{"formula": "a free-standing (011) film of 8 cation layers cut from monoclinic (P21/c) Hf0.5Zr0.5O2", "case": "Hf and Zr in alternate planes, with 3 × (O replaced by NH) on each face per 38 Å² cell", "xc": "r²SCAN+rVV10", "remark": "not checked against measurements; sensitive to the arrangement of H", "mean bond length in cation plane 7 from the higher-E_vac surface [Å]": 2.153, "mean bond length in cation plane 8 from the higher-E_vac surface [Å]": 2.100}
{"formula": "free-standing ZrO₂ slab (parent phase: polar orthorhombic Pca21, orientation: (011), cation layers: 8)", "case": "c as the polar axis, 2 O removed from each side per 38 Å² cell, 2 F added for every O removed", "xc": "r²SCAN+rVV10", "remark": "not checked against measurements; it may have no barrier to the lower form; only metastable", "layer-averaged bond length for cation layer 7 (layer 1 at the positive polar face) [Å]": 2.130, "layer-averaged bond length for cation layer 8 (layer 1 at the positive polar face) [Å]": 2.060}